DFT results

crystal  symmetry  theory  theoretical band gap [eV]
TaPtSe4  C2/c  HSE06+D3(BJ)  0.00